Computed values

At the r²SCAN level, a neutral Pd vacancy (next to 2 As and 2 Ge) in La2Pd4Ge3As (P4mm) (30-atom cell) shows a mean outward shift of the defect site's first shell of neighbours of -0.058 Å and a largest shift of a host atom of 0.062 Å. According to r²SCAN, a neutral missing palladium atom (v_Pd) (site 4 of 5) in TiPd14Sn (#123) (supercell size: 32 atoms) has a mean outward shift of the defect site's first shell of neighbours of -0.053 Å and a largest shift of a host atom of 0.067 Å. At the r²SCAN level, a neutral Sn vacancy (site 1 of 3) in Sn3GeSi6 (Cm) (30-atom cell) shows a mean outward shift of the defect site's first shell of neighbours of -0.178 Å and a largest shift of a host atom of 0.471 Å. According to r²SCAN, a neutral Si-on-Ge antisite in Si5CGe4 (I-4) (40-atom cell) has a mean outward shift of the defect site's first shell of neighbours of -0.032 Å and a largest shift of a host atom of 0.035 Å. According to r²SCAN, a neutral missing copper atom (v_Cu) in CuZn2Al (#139) (supercell size: 36 atoms) has a mean outward shift of the defect site's first shell of neighbours of -0.020 Å and a largest shift of a host atom of 0.072 Å. According to r²SCAN, a neutral missing tantalum atom (v_Ta) in ZrTa2Al4 (#139) (supercell size: 28 atoms) has a mean outward shift of the defect site's first shell of neighbours of -0.042 Å and a largest shift of a host atom of 0.070 Å. According to r²SCAN, a neutral Mg-on-Ru antisite in MgNbRuAl (F-43m) (32-atom cell) has a mean outward shift of the defect site's first shell of neighbours of 0.040 Å and a largest shift of a host atom of 0.052 Å. At the r²SCAN level, a neutral missing titanium atom (v_Ti) (12-fold site) in Ti2As (#157) (supercell size: 54 atoms) shows a mean outward shift of the defect site's first shell of neighbours of -0.073 Å and a largest shift of a host atom of 0.406 Å. According to r²SCAN, a neutral Ag vacancy in KAgO2 (Pmmm) (32-atom cell) has a mean outward shift of the defect site's first shell of neighbours of 0.088 Å and a largest shift of a host atom of 0.139 Å. At the r²SCAN level, a neutral missing hafnium atom (v_Hf) (site 4 of 6) in Hf6TiC5N2 (#8) (supercell size: 42 atoms) shows a mean outward shift of the defect site's first shell of neighbours of 0.120 Å and a largest shift of a host atom of 0.125 Å. At the r²SCAN level, a neutral missing silicon atom (v_Si) (4-fold site) in Ba2MgAu4Si3 (#115) (supercell size: 40 atoms) shows a mean outward shift of the defect site's first shell of neighbours of 0.340 Å and a largest shift of a host atom of 0.343 Å. At the r²SCAN level, a neutral missing palladium atom (v_Pd) (site 4 of 5) in RhPd12Ag3 (#123) (supercell size: 32 atoms) shows a mean outward shift of the defect site's first shell of neighbours of -0.040 Å and a largest shift of a host atom of 0.105 Å. At the r²SCAN level, a neutral gallium-on-gold antisite defect (Ga_Au) in LaAu4Ga3 (#123) (supercell size: 32 atoms) shows a mean outward shift of the defect site's first shell of neighbours of 0.019 Å and a largest shift of a host atom of 0.093 Å. According to r2SCAN+D3(BJ), a neutral selenium-on-tin antisite defect (Se_Sn) (site 2 of 2) in TaTi2Sn2Se10 (#156) (supercell size: 45 atoms) has a mean outward shift of the defect site's first shell of neighbours of -0.040 Å and a largest shift of a host atom of 0.046 Å. At the r²SCAN level, a neutral missing palladium atom (v_Pd) (site 3 of 3) in La2Pd4GeAs3 (#115) (supercell size: 30 atoms) shows a mean outward shift of the defect site's first shell of neighbours of -0.145 Å and a largest shift of a host atom of 0.179 Å. According to HSE, a neutral missing oxygen atom (v_O) (next to 2 Ti and 1 Zr) in ZrTi2GeO8 (#21) (supercell size: 72 atoms) has a mean outward shift of the defect site's first shell of neighbours of 0.052 Å and a largest shift of a host atom of 0.073 Å.